Relaxed structures from a DFT study of the ligand transfer Cl* + SiI(CH3)3 → I* + SiCl(CH3)3, which hands I to a top Ni atom (originally bonded to 5 Cl) on NiCl2(10-14)

They can include metastable forms and reference structures, such as a clean host or a free molecule. Learned potentials proposed many of the starting structures, and made any amorphous part.

A slab (C3Cl48H9INi24Si, net moment 48 μB), relaxed in r2SCAN+rVV10 with the first 18 atoms held:
86
Lattice="12.4831 0 0 -4.6805 11.5724 0 0 0 27.5" pbc="T T F"
Cl 9.55 1.821 6
Cl 6.689 3.749 6
Cl 3.828 5.678 6
Cl 0.968 7.607 6
Cl -1.893 9.536 6
Cl 7.73 11.464 6
Cl 4.924 1.132 6.312
Cl 2.064 3.06 6.312
Cl -0.797 4.989 6.312
Cl 8.825 6.918 6.312
Cl 5.965 8.847 6.312
Cl 3.104 10.775 6.312
Ni 7.295 1.563 6.384
Ni 4.435 3.492 6.384
Ni 1.574 5.42 6.384
Ni -1.287 7.349 6.384
Ni 8.336 9.278 6.384
Ni 5.475 11.207 6.384
Ni 4.856 1.04 8.721
Cl 7.217 1.453 8.7
Ni 2.001 2.966 8.726
Cl 4.359 3.38 8.701
Cl 9.275 4.503 8.746
Ni -0.856 4.893 8.718
Cl 1.5 5.308 8.701
Ni 8.767 6.832 8.717
Cl -1.359 7.238 8.7
Ni 5.906 8.761 8.718
Cl 8.263 9.172 8.702
Cl 0.694 10.285 8.75
Ni 3.044 10.688 8.717
Cl 5.402 11.1 8.702
Cl 2.508 0.641 8.766
Cl -0.344 2.564 8.759
Cl 6.416 6.431 8.75
Cl 3.555 8.359 8.75
Cl 4.818 0.972 11.11
Cl 9.721 2.104 11.142
Cl 1.959 2.906 11.121
Ni 9.232 4.437 11.134
Cl -0.905 4.829 11.106
Ni 6.372 6.369 11.137
Cl 8.722 6.762 11.108
Ni 3.513 8.295 11.137
Cl 5.859 8.692 11.107
Ni 0.648 10.22 11.139
Cl 2.995 10.619 11.107
Cl 0.117 0.167 11.248
Ni 2.457 0.57 11.167
Ni -0.393 2.488 11.151
Cl 6.872 4.028 11.156
Cl 4.011 5.953 11.159
Cl 1.155 7.877 11.161
Cl -1.699 9.8 11.159
Ni 9.638 1.972 13.45
Cl -0.481 2.444 13.547
Ni 6.801 3.923 13.469
Ni 3.946 5.854 13.471
Ni 1.082 7.782 13.476
Ni -1.787 9.689 13.471
Cl 2.447 0.474 13.567
Cl 9.164 4.343 13.554
Cl 6.312 6.281 13.553
Cl 3.454 8.205 13.554
Cl 0.594 10.125 13.556
Ni 0.044 0.078 13.685
Cl 5.523 11.354 13.743
Cl 8.451 9.389 13.79
Cl 7.384 1.734 13.859
Cl 4.548 3.665 13.853
Cl 1.687 5.594 13.872
Cl -1.163 7.503 13.876
H 1.975 3.013 15.291
H -0.957 3.773 15.945
C 2.166 2.987 16.363
I 0.104 0.134 16.513
H 3.006 2.314 16.541
H 2.462 3.996 16.667
C -0.816 3.559 17.005
Si 0.66 2.471 17.303
H 10.752 3.115 17.399
H -0.657 4.513 17.517
C 0.986 2.248 19.122
H 1.803 1.548 19.298
H 0.102 1.888 19.65
H 1.268 3.213 19.555

A slab (C3Cl48H9INi24Si, net moment 48 μB), relaxed in r2SCAN+rVV10 with the first 18 atoms held:
86
Lattice="12.4831 0 0 -4.6805 11.5724 0 0 0 27.5" pbc="T T F"
Cl 9.55 1.821 6
Cl 6.689 3.749 6
Cl 3.828 5.678 6
Cl 0.968 7.607 6
Cl -1.893 9.536 6
Cl 7.73 11.464 6
Cl 4.924 1.132 6.312
Cl 2.064 3.06 6.312
Cl -0.797 4.989 6.312
Cl 8.825 6.918 6.312
Cl 5.965 8.847 6.312
Cl 3.104 10.775 6.312
Ni 7.295 1.563 6.384
Ni 4.435 3.492 6.384
Ni 1.574 5.42 6.384
Ni -1.287 7.349 6.384
Ni 8.336 9.278 6.384
Ni 5.475 11.207 6.384
Ni 4.864 1.046 8.718
Cl 7.225 1.457 8.703
Ni 1.997 2.97 8.722
Cl 4.359 3.383 8.701
Ni -0.857 4.897 8.726
Cl 1.503 5.31 8.702
Cl 6.415 6.438 8.747
Ni 8.768 6.826 8.717
Cl -1.359 7.239 8.702
Ni 5.908 8.765 8.718
Cl 8.266 9.172 8.7
Ni 3.047 10.693 8.72
Cl 5.405 11.103 8.702
Cl 2.512 0.644 8.754
Cl -0.352 2.571 8.769
Cl 9.279 4.495 8.761
Cl 3.556 8.365 8.752
Cl 0.694 10.291 8.754
Ni 2.469 0.58 11.144
Cl 4.817 0.979 11.11
Cl 1.959 2.902 11.112
Cl 6.862 4.04 11.143
Ni 9.233 4.421 11.149
Cl -0.897 4.837 11.12
Ni 6.375 6.373 11.135
Cl 8.721 6.766 11.103
Ni 3.513 8.303 11.139
Cl 5.862 8.698 11.11
Ni 0.653 10.229 11.142
Cl 3 10.624 11.11
Cl 0.119 0.162 11.17
Ni -0.401 2.503 11.173
Cl 4.015 5.965 11.158
Cl 1.151 7.888 11.165
Cl -1.706 9.81 11.17
Cl 9.745 2.098 11.255
Ni 0.037 0.058 13.486
Ni 6.783 3.91 13.451
Cl 9.146 4.386 13.537
Ni 3.949 5.861 13.471
Ni 1.09 7.789 13.477
Ni -1.775 9.714 13.484
Cl 2.415 0.488 13.564
Cl -0.41 2.419 13.575
Cl 6.31 6.282 13.557
Cl 3.454 8.218 13.556
Cl 0.595 10.139 13.56
Cl 7.347 1.72 13.745
Ni 9.67 2.027 13.693
Cl 1.696 5.599 13.849
Cl 5.599 11.342 13.833
Cl 4.53 3.673 13.866
Cl -1.168 7.524 13.888
Cl 8.46 9.441 13.882
H -0.755 4.931 15.333
H 8.837 5.859 15.826
C -0.61 4.912 16.413
I 9.684 2.157 16.522
H 0.185 4.198 16.635
H -0.274 5.908 16.715
C 8.906 5.653 16.894
H 7.944 5.275 17.244
Si 10.3 4.49 17.288
H 9.099 6.604 17.401
C 10.513 4.293 19.126
H -1.199 3.56 19.368
H 9.583 3.985 19.605
H -1.672 5.254 19.555

A slab (C3Cl48H9INi24Si, net moment 48 μB), relaxed in r2SCAN+rVV10 with the first 18 atoms held:
86
Lattice="12.4831 0 0 -4.6805 11.5724 0 0 0 27.5" pbc="T T F"
Cl 9.55 1.821 6
Cl 6.689 3.749 6
Cl 3.828 5.678 6
Cl 0.968 7.607 6
Cl -1.893 9.536 6
Cl 7.73 11.464 6
Cl 4.924 1.132 6.312
Cl 2.064 3.06 6.312
Cl -0.797 4.989 6.312
Cl 8.825 6.918 6.312
Cl 5.965 8.847 6.312
Cl 3.104 10.775 6.312
Ni 7.295 1.563 6.384
Ni 4.435 3.492 6.384
Ni 1.574 5.42 6.384
Ni -1.287 7.349 6.384
Ni 8.336 9.278 6.384
Ni 5.475 11.207 6.384
Cl 2.519 0.644 8.747
Ni 4.867 1.045 8.716
Cl 7.226 1.456 8.702
Ni 2 2.971 8.72
Cl 4.362 3.384 8.701
Ni -0.857 4.901 8.727
Cl 1.502 5.311 8.702
Cl 6.415 6.432 8.75
Ni 8.767 6.826 8.721
Cl -1.36 7.242 8.702
Ni 5.907 8.761 8.717
Cl 8.263 9.169 8.701
Ni 3.047 10.69 8.718
Cl 5.402 11.101 8.702
Cl -0.35 2.574 8.764
Cl 9.279 4.499 8.768
Cl 3.556 8.36 8.753
Cl 0.697 10.287 8.753
Cl 0.13 0.162 11.14
Ni 2.476 0.578 11.135
Cl 4.822 0.976 11.107
Cl 1.965 2.903 11.107
Cl 6.866 4.037 11.15
Cl -0.897 4.84 11.122
Ni 6.37 6.367 11.138
Cl 8.717 6.768 11.111
Ni 3.512 8.297 11.14
Cl 5.859 8.692 11.109
Ni 0.654 10.224 11.14
Cl 3 10.62 11.11
Cl 9.74 2.109 11.235
Ni -0.398 2.506 11.16
Ni 9.235 4.43 11.166
Cl 4.007 5.958 11.166
Cl 1.155 7.882 11.171
Cl -1.702 9.805 11.167
Ni 0.049 0.051 13.447
Ni 6.788 3.913 13.459
Ni 3.938 5.848 13.48
Ni 1.083 7.781 13.484
Ni -1.772 9.706 13.483
Cl 2.422 0.484 13.552
Cl -0.411 2.398 13.552
Cl 9.145 4.373 13.568
Cl 6.301 6.28 13.556
Cl 3.455 8.212 13.563
Cl 0.598 10.139 13.561
Cl 7.346 1.714 13.744
Ni 9.669 1.999 13.666
Cl 5.592 11.308 13.698
Cl 4.532 3.663 13.867
Cl 1.687 5.599 13.892
Cl -1.167 7.522 13.887
Cl 8.458 9.441 13.883
H 3.295 10.725 15.307
H 6.23 10.191 16.227
C 3.021 10.887 16.349
H 6.86 0.009 16.375
I 9.827 2.199 16.473
H 2.691 9.928 16.765
C 5.943 10.391 17.26
Si 4.454 11.496 17.35
H 5.702 9.435 17.735
H 6.796 10.823 17.784
C 8.655 0.289 19.111
H 7.813 0.98 19.161
H 3.677 10.929 19.601
H 9.485 0.715 19.676

A slab (Cl47INi24, net moment 48 μB), relaxed in r2SCAN+rVV10 with the first 18 atoms held:
72
Lattice="12.4831 0 0 -4.6805 11.5724 0 0 0 27.5" pbc="T T F"
Cl 9.55 1.821 6
Cl 6.689 3.749 6
Cl 3.828 5.678 6
Cl 0.968 7.607 6
Cl -1.893 9.536 6
Cl 7.73 11.464 6
Cl 4.924 1.132 6.312
Cl 2.064 3.06 6.312
Cl -0.797 4.989 6.312
Cl 8.825 6.918 6.312
Cl 5.965 8.847 6.312
Cl 3.104 10.775 6.312
Ni 7.295 1.563 6.384
Ni 4.435 3.492 6.384
Ni 1.574 5.42 6.384
Ni -1.287 7.349 6.384
Ni 8.336 9.278 6.384
Ni 5.475 11.207 6.384
Cl 2.518 0.647 8.749
Ni 4.868 1.048 8.715
Cl 7.226 1.461 8.702
Ni 2.004 2.974 8.719
Cl 4.365 3.388 8.701
Ni -0.862 4.896 8.725
Cl 1.498 5.312 8.701
Ni 8.764 6.823 8.725
Cl -1.363 7.236 8.702
Cl 3.557 8.364 8.75
Ni 5.907 8.76 8.719
Cl 8.264 9.167 8.701
Cl 0.698 10.291 8.744
Ni 3.048 10.692 8.715
Cl 5.405 11.103 8.701
Cl -0.348 2.571 8.764
Cl 9.27 4.492 8.777
Cl 6.415 6.427 8.764
Ni 2.481 0.581 11.138
Cl 4.828 0.977 11.104
Cl 1.971 2.91 11.106
Cl -0.903 4.832 11.117
Cl 8.719 6.761 11.117
Cl 1.152 7.882 11.147
Ni 3.509 8.304 11.138
Cl 5.86 8.705 11.106
Cl -1.707 9.809 11.147
Ni 0.648 10.218 11.128
Cl 2.997 10.628 11.104
Cl 0.13 0.17 11.171
Cl 9.742 2.084 11.223
Ni -0.381 2.509 11.156
Cl 6.862 4.027 11.224
Ni 9.227 4.428 11.177
Cl 4.01 5.971 11.171
Ni 6.37 6.375 11.156
Ni 0.105 0.063 13.489
Cl 2.453 0.488 13.549
Ni 3.922 5.907 13.489
Ni 1.062 7.772 13.464
Cl 3.433 8.244 13.549
Ni -1.774 9.685 13.464
Cl 0.576 10.111 13.54
Ni 9.754 1.982 13.551
Cl -0.386 2.439 13.564
Ni 6.762 3.997 13.552
Cl 9.173 4.347 13.57
Cl 6.306 6.344 13.564
Cl -1.189 7.494 13.837
Cl 4.495 3.742 13.893
Cl 1.672 5.607 13.865
Cl 8.473 9.438 13.865
Cl 5.686 11.356 13.893
I 7.293 1.559 14.281
